DFT results

At the LAK on r2SCAN geometries level, an O atom (bonded to 1 Ga and 3 Zn; 3.02 Å from the defect) at interstitial H (charge -1; as H on metal; nearest metals Ga at 1.6 Å, Zn at 2.1 Å, Ga at 3.2 Å, Zn at 3.4 Å and In at 3.7 Å) in amorphous InGaZnO4 of low density (4.75 g/cm³) (remark: such values missed their lab check; a learned potential made the glass; usually not the lowest form at this charge) shows an oxygen-17 quadrupolar coupling C_Q of 1.45 MHz. According to r2SCAN meta-GGA, an O atom (bonded to 2 In and 1 Ga at 1.90 to 2.09 Å) in a-In–Ga–Zn–O with cation ratio In:Ga:Zn = 1:1:2 (quenched structure 4, no defects) (remark: such values missed their lab check; a learned potential made the glass) has an oxygen-17 quadrupolar coupling C_Q of 5.18 MHz and a η (EFG) of 0.56. According to LAK on r2SCAN geometries, an O atom (bonded to 2 In, 1 Ga and 1 Zn; 2.88 Å from the defect) at interstitial H (charge -1; as H on metal; nearest metals Zn at 1.7 Å, In at 1.9 Å, Zn at 2.5 Å, In at 2.9 Å and Zn at 3.2 Å) in a-In–Ga–Zn–O with cation ratio In:Ga:Zn = 1:1:4 (remark: such values missed their lab check; a learned potential made the glass; usually not the lowest form at this charge) has an oxygen-17 quadrupolar coupling C_Q of -2.49 MHz. According to HSE06 on r2SCAN geometries, an O atom (bonded to 2 In and 1 Ga; 2.09 Å from the defect) at an O vacancy holding one H (charge -1; as H on metal; the missing O was bonded to 3 In and 1 Ga; nearest metals Ga at 1.6 Å, In at 1.7 Å, In at 2.3 Å, In at 2.5 Å and Ga at 3.7 Å) in a-In–Ga–Zn–O with cation ratio In:Ga:Zn = 3:2:1 (remark: such values missed their lab check; a learned potential made the glass; it may ionize in a larger cell; metals trap two of the electrons, and in HSE06 such forms are almost never as stable as charge +1) has an oxygen-17 quadrupolar coupling C_Q of 5.72 MHz. At the r2SCAN meta-GGA level, an O atom (bonded to 1 In and 2 Zn at 1.88 to 2.09 Å) in a-In–Ga–Zn–O with cation ratio In:Ga:Zn = 2:1:1 (quenched structure 3, no defects) (remark: such values missed their lab check; a learned potential made the glass) shows an oxygen-17 quadrupolar coupling C_Q of 4.09 MHz and a η (EFG) of 0.70. According to r2SCAN meta-GGA, an O atom (bonded to 2 In and 1 Ga; 3.05 Å from the defect) at an O vacancy holding two H (charge +2; as one H on metal and a hydroxyl; the missing O was bonded to 1 In and 2 Ga; nearest metals Ga at 1.7 Å, Ga at 2.2 Å, In at 2.4 Å, In at 3.2 Å and Ga at 3.4 Å) in a-In-Ga-O (cation ratio In:Ga = 3:1) (remark: such values missed their lab check; a learned potential made the glass; includes a lasting rearrangement of the glass) has an oxygen-17 quadrupolar coupling C_Q of 4.51 MHz and a η (EFG) of 0.19. According to HSE06 on r2SCAN geometries, an O atom (bonded to 1 In and 2 Ga; 2.77 Å from the defect) at an O vacancy (charge +2; the missing O was bonded to 3 Ga; nearest metals Ga at 1.7 Å, Ga at 2.1 Å, Ga at 2.2 Å, Ga at 2.4 Å and Ga at 3.2 Å) in a-In-Ga-O (cation ratio In:Ga = 1:5) (remark: such values missed their lab check; a learned potential made the glass) has an oxygen-17 quadrupolar coupling C_Q of 4.27 MHz. At the r2SCAN meta-GGA level, an O atom (bonded to 3 In and 1 Ga; 3.26 Å from the defect) at an O vacancy holding one H (charge +1; as H on metal; the missing O was bonded to 2 In and 2 Zn; nearest metals In at 2.0 Å, Zn at 2.2 Å, In at 2.3 Å, Zn at 2.6 Å and In at 3.4 Å) in a-In–Ga–Zn–O with cation ratio In:Ga:Zn = 4:2:3 (remark: such values missed their lab check; a learned potential made the glass) shows an oxygen-17 quadrupolar coupling C_Q of 2.89 MHz and a η (EFG) of 0.88. According to r2SCAN meta-GGA, an O atom (bonded to 4 In; 2.90 Å from the defect) at an O vacancy (charge 0; the missing O was bonded to 3 In; nearest metals In at 1.5 Å, In at 1.8 Å, In at 3.0 Å, In at 3.6 Å and In at 3.7 Å) in In2O3 in the amorphous state (remark: such values missed their lab check; a learned potential made the glass) has an oxygen-17 quadrupolar coupling C_Q of 2.84 MHz and a η (EFG) of 0.66. According to LAK on r2SCAN geometries, an O atom (bonded to 2 In and 1 Zn; 2.73 Å from the defect) at an O vacancy holding one H (charge +1; as H on metal; the missing O was bonded to 2 In and 2 Zn; nearest metals Zn at 2.0 Å, In at 2.1 Å, In at 2.4 Å, Zn at 2.6 Å and Zn at 3.1 Å) in a-In–Ga–Zn–O with cation ratio In:Ga:Zn = 3:1:1 (remark: such values missed their lab check; a learned potential made the glass) has an oxygen-17 quadrupolar coupling C_Q of -2.96 MHz. According to HSE06 on r2SCAN geometries, an O atom (bonded to 3 In and 1 Zn; 3.40 Å from the defect) at interstitial H (charge -1; as a hydroxyl; nearest metals In at 2.6 Å, In at 2.6 Å, Zn at 2.7 Å, In at 2.7 Å and In at 2.9 Å) in amorphous In-Zn oxide (In:Zn = 1:1) (remark: such values missed their lab check; a learned potential made the glass; it may ionize in a larger cell; metals trap two of the electrons, and in HSE06 such forms are almost never as stable as charge +1) has an oxygen-17 quadrupolar coupling C_Q of -1.75 MHz. At the r2SCAN meta-GGA level, an O atom (bonded to 1 Ga and 2 Zn; 2.69 Å from the defect) at an O vacancy holding one H (charge +1; as H on metal; the missing O was bonded to 1 Ga and 2 Zn; nearest metals Ga at 1.8 Å, Zn at 1.9 Å, Zn at 2.3 Å, Zn at 2.6 Å and Ga at 3.3 Å) in amorphous In-Ga-Zn oxide (In:Ga:Zn = 1:3:6) (remark: such values missed their lab check; a learned potential made the glass) shows an oxygen-17 quadrupolar coupling C_Q of 3.81 MHz and a η (EFG) of 0.68.